Calculated properties

- Rb₂ZrAs₂ (P-3m1, #164): r²SCAN+rVV10 mean atomic volume 35.8 Å³ per atom
- LuSeI (Pmmn): r²SCAN+D4 electron effective mass for density of states calculations 0.81 m0, smallest vertical gap to the next band up among states near the conduction band edge 0.53 eV, lightest principal electron mass 0.30 m0, electron effective mass in the heaviest direction 1.53 m0, CB to CB+1 separation ΔE at the CBM k-point 0.66 eV, hole DOS mass 0.76 m0
- Na₉Sn₄ (P6₃/mmc, #194): r²SCAN, from the Fermi surface ⟨ω_p⟩ 2.74 eV
- LiGaO₂ (Pmc2₁, #26): hybrid DFT (HSE06) calculated minimum direct band gap 4.94 eV, density 4.23 g/cm3, E_compound − E_competing phases 8 meV per atom [lab value: LiGaO2 (orthorhombic, Pna21): band gap 5.6 eV; LiGaO2 (orthorhombic, class 2mm, Pna21): density 4.19 g/cm³]
- Ca₃La₂YO₃(BO₃)₃ (C2, #5): DFT (r2SCAN) magnetic moment 0.00 μB per atom
- RaAc₂Te₃S₃ (P2₁/m, #11): r²SCAN+rVV10 density 7.02 g/cm3, E_compound − E_competing phases -11 meV per atom, cohesive energy E_c 4.80 eV/atom, DOS at the Fermi level 0.12 per eV per atom
- Rb₂NaTlCl₄ (R-3m, #166): r²SCAN+rVV10 density 4.15 g/cm3, cohesive energy E_c 3.20 eV/atom
- Cs₂SrH₂F₂ (I4/mmm, #139): r²SCAN+rVV10 magnetic moment 0.00 μB per atom
- BaCuAg (P-6m2): DFT (r2SCAN) enthalpy of formation -0.12 eV/atom
- Ta2Ir3ZnSb3 (Imm2): hybrid DFT (HSE06) calculated minimum direct band gap 0.68 eV, density 12.93 g/cm3, E_compound − E_competing phases -36 meV per atom
- Ba₆AuInN₂ (Amm2, #38): DFT (r2SCAN) root-mean-square Fermi speed ⟨v_F²⟩^(1/2) 2.49 10⁵ m/s
- BaAg₂Bi₂ (P4/nmm, #129): DFT (r2SCAN) enthalpy of formation -0.47 eV/atom